First-principles data

tetragonal BaSSe₂ (No. 113) by r2SCAN + SOC => spin splitting of the valence band 0.00 meV, α (VB spin splitting) 0.05 eV Å, conduction band spin-splitting energy 0.00 meV
rhombohedral CaIrO₃ (calcium iridate) (No. 167) by r2SCAN meta-GGA => computed total gap width in the non-metallic spin channel 1.58 eV